First-principles data

Ga3Al2 in P-1 by r2SCAN meta-GGA → worst-axis ρ0λ 7.96 ×10⁻¹⁶ Ω m²
La4Pd9Al24 in P-1 by r2SCAN meta-GGA → worst-axis ρ0λ 69.9 ×10⁻¹⁶ Ω m²
Ag3As2Se4 in C2/c by r2SCAN meta-GGA → worst-axis ρ0λ 339 ×10⁻¹⁶ Ω m²
MgIn5 in P-6m2 by r2SCAN meta-GGA → worst-axis ρ0λ 9.63 ×10⁻¹⁶ Ω m²
Cu4Ca3 in Cmcm by r2SCAN meta-GGA → worst-axis ρ0λ 27.0 ×10⁻¹⁶ Ω m²
Ga3Pt4TiY2 in P-4m2 by r2SCAN meta-GGA → worst-axis ρ0λ 56.8 ×10⁻¹⁶ Ω m², current spin polarisation P 2 %
Ti2NbGe2 in P4/mbm by r2SCAN meta-GGA → worst-axis ρ0λ 20.9 ×10⁻¹⁶ Ω m²
LaPd2Ga in Pnma by r2SCAN meta-GGA → worst-axis ρ0λ 28.4 ×10⁻¹⁶ Ω m²
AgLaSi2 in Cmcm by r2SCAN meta-GGA → worst-axis ρ0λ 27.4 ×10⁻¹⁶ Ω m²
AlZn2Sc2 in P4/mbm by r2SCAN meta-GGA → worst-axis ρ0λ 18.4 ×10⁻¹⁶ Ω m²
LaCu2Si2 in I4/mmm by r2SCAN meta-GGA → worst-axis ρ0λ 16.4 ×10⁻¹⁶ Ω m²
IrLaPH in P4/nmm by r2SCAN meta-GGA → worst-axis ρ0λ 72.6 ×10⁻¹⁶ Ω m²
Co2ZrSc in P4/mmm by r2SCAN meta-GGA → worst-axis ρ0λ 12.6 ×10⁻¹⁶ Ω m², current spin polarisation P 61 %
ThLaRb2S4 in P2/m by r2SCAN+rVV10 → worst-axis ρ0λ 43.5 ×10⁻¹⁶ Ω m²
AuPd3O6 in Cmmm by r2SCAN meta-GGA → worst-axis ρ0λ 37.6 ×10⁻¹⁶ Ω m²
CaAg3Zn8 in P3m1 by r2SCAN meta-GGA → worst-axis ρ0λ 21.8 ×10⁻¹⁶ Ω m²